Computed values

crystal; symmetry; case; observed; functional; shear modulus (Hill average) [GPa]; Young's modulus (Hill average) [GPa]; elastic constant C11 [GPa]; elastic constant C12 [GPa]; elastic constant C44 [GPa]
cubic BaTiO3; #221; at 3 GPa; "BaTiO3 (P4mm) at ambient pressure: shear modulus = 38 GPa (ceramic, 298 K, about 99% dense, ultrasonic); BaTiO3 (cubic, Pm-3m) at ambient pressure: Young's modulus = 120 GPa (ceramic, above Tc), C11 = 214 GPa, C12 = 140 GPa, C44 = 119 GPa"; PBE; 112.4; 277.8; 303.5; 110.9; 124.6